Simulation summary

formula & space group & system & theory & remark & mean atomic volume [Å³ per atom] \\
\hline
Ba$_{2}$CuAg & R3m, no. 160 & - & PET-OMat-S (machine-learned potential) & - & 40.6 \\
Y$_{2}$ScInN$_{4}$ & P4/mmm, no. 123 & - & r²SCAN & - & 13.5 \\
MgCdZn$_{2}$S$_{4}$ & P3m1, no. 156 & - & GGA-PBEsol & - & 21.4 \\
GaAlN2 & P3m1 & - & GGA-PBEsol & - & 10.9 \\
SrHfCu$_{4}$Al$_{2}$ & P$\bar{6}$m2, no. 187 & - & HSE06 & - & 18.1 \\
Nb$_{3}$V$_{3}$Al$_{2}$ & I4mm, no. 107 & - & PET-OMat-S (machine-learned potential) & - & 15.9 \\
MgPb$_{2}$SnSe$_{4}$ & C2/m, no. 12 & at 1 GPa & GGA-PBEsol & - & 25.5 \\
Zr$_{2}$RuSi$_{2}$ & Immm, no. 71 & -1% uniaxial strain along [001] & GGA-PBEsol & - & 16.3 \\
Ru$_{2}$Ge & Immm, no. 71 & - & HSE06 & - & 14.1 \\
BaAg$_{2}$MoS$_{4}$ & I222, no. 23 & - & BLYP & not the ground state & 27.3 \\
Ga$_{5}$Al$_{2}$SbAs$_{6}$ & R3m, no. 160 & +2% uniaxial strain along [11-20] & HISS+SOC & - & 23.5 \\
Ga2Al3As5 & Cm & at 4 GPa & PET-OMat-S (machine-learned potential) & - & 22.4 \\
SiGeO4 & P1 & at 6 GPa & GGA-PBEsol & - & 11.3 \\
Ga3AlNAs3 & Pmm2 & - & PET-MAD-S 1.6 (machine-learned potential) & - & 19.5 \\
MgCuInTe$_{2}$S & Cm, no. 8 & - & GGA-PBEsol & - & 27.4 \\
Zr$_{2}$Rh$_{2}$AsP & P$\bar{4}$m2, no. 115 & - & SevenNet-0 (machine-learned potential) & - & 18.6 \\